Computed values

Formula & Symmetry & System & Method & Remark & ω_max(Γ) [1/cm] \\
\hline
CuH & P6_3mc, No. 186 & -2% isotropic strain within the (10-10) plane & CHGNet 0.3.0 (machine-learned potential) & without LO-TO splitting & 1171 \\
ordered GaTe0.5S0.5 & P-6m2, No. 187 & -0.75% isotropic strain within the (0001) plane & PBE+D3(BJ) & without LO-TO splitting & 314 \\
PbSiC2 & P3m1 & - & PBE & without LO-TO splitting & 775 \\
Zr2Hf2CN3 & P-6m2, No. 187 & - & PET-OMat-S (machine-learned potential) & without LO-TO splitting & 530 \\